Calculated properties

Compound  System  Theory  Remark  Result
substitutional Se replacing the dangling-bond N of the Ga3 back-bonded site near a SiO₂–polar GaN interface  1.1 Å into the GaN from interface 2, the N face, (000-1), of GaN against SiO2  HSE06 hybrid DFT  one site in one model; this method missed its lab check  trap energy ET − EV for the +1/0 transition, with respect to the GaN valence band 0.37 eV
near-interface V_Al in a pseudomorphic Al₀.₂₅Ga₀.₇₅N/GaN(0001) heterostructure  4.2 Å into the Al0.25Ga0.75N from interface 1, the Ga face, (0001), of GaN against Al0.25Ga0.75N, at a site bonded to 4 N  TASK  one site in one model; one charge is only metastable; the defect moves or rebonds away from this site; a broken-symmetry spin state; the same calculation in HSE06 missed its lab check  trap energy ET − EV for the +2/+1 transition, with respect to the GaN valence band -0.23 eV
O_i near the Al₂SiO₅/GaN(0001) interface  0.4 Å into the amorphous Al2SiO5 from interface 2, the N face, (000-1), of GaN against Al2SiO5, bonded to 1 H + 1 N at charge 0, bonded to 2 Al at charge -2  HISS  one site in one model; includes a wider rearrangement of the stack; the defect moves or rebonds away from this site; the same calculation in HSE06 missed its lab check  trap energy ET − EV for the 0/-2 transition, with respect to the GaN valence band 0.91 eV
gallium dangling bond back-bonded to three nitrogen atoms near the interface of Si₃N₄ with the (11̄00) surface of GaN  0.6 Å into the GaN from interface 1  HISS  one site in one model; one charge is only metastable; the same calculation in HSE06 failed its lab check on Si and SiC  trap energy ET − EV for the 0/-1 transition, with respect to the GaN valence band 4.19 eV
C_N defect near the Al₂O₃-on-GaN(0001) interface  1.5 Å into the GaN from interface 1, the Ga face, (0001), of GaN against Al2O3  TASK  one site in one model; a metastable level in HSE06; the same calculation in HSE06 missed its lab check  trap energy ET − EV for the 0/-1 transition, with respect to the GaN valence band 0.39 eV
interstitial H near the interface of HfO2 on GaN(0001)  2.5 Å into the GaN from interface 1, the Ga face, (0001), of GaN against HfO2, bonded to 1 N at charge +1, bonded to 3 Ga at charge -1  r2SCAN meta-GGA  one site in one model; a metastable level in HSE06; the same calculation in HSE06 missed its lab check  trap energy ET − EV for the 0/-1 transition, with respect to the GaN valence band 1.36 eV